First-principles data

- (100)-oriented Si slab with a 2×1 reconstruction and every dimer atom singly terminated by H, one impact of a neutral 50 eV Ar atom, impinging normally, impact parameters 0.35 Å (H, 1.4 Å above the top) and 0.28 Å (Si, at the top), slab 0 K, at the peak-force instant for the projectile: PBEsol on r2SCAN geometries (remark: not checked against measurements; one trajectory, not a mean) potential energy (relative to the slab at rest and the projectile far away) 17.49 eV
- β-Si3N4(0001) carrying 6.0 NH2 and 6.0 NH per nm² and 2.7 nm⁻² of added HCl, one impact of a neutral 25 eV Ar atom, incident along the normal, on a line that passes 1.67 Å from Cl 1.9 Å above the top and 1.51 Å from H 0.5 Å above the top, slab at 0 K, at the moment of the greatest force on the projectile: PBEsol on r2SCAN geometries (remark: not checked against measurements; one trajectory, not a mean) potential energy (relative to the slab at rest and the projectile far away) 8.44 eV
- α-cristobalite SiO2(101) surface carrying 4.9 OCH3 per nm², one impact of a neutral 50 eV Ar atom, incident along the normal, on a line that passes 2.00 Å from H 1.9 Å above the top and 1.51 Å from H 0.6 Å above the top, slab at 0 K, at the moment of the greatest force on the projectile: r2SCAN+rVV10 on r2SCAN geometries (remark: not checked against measurements; one trajectory, not a mean) potential energy (relative to the slab at rest and the projectile far away) 27.04 eV
- fluorinated m-HfO2(-111) (18.3 F/nm²), one impact of a neutral 50 eV Ar atom, along the surface normal, aimed 0.1 Å off the outermost atom (F), line of flight 0.08 Å from F located 1.8 Å above the top and 0.69 Å from Hf at the top, substrate at 0 K, at maximum projectile force: r²SCAN (remark: not checked against measurements; one trajectory, not a mean) potential energy (relative to the slab at rest and the projectile far away) 22.82 eV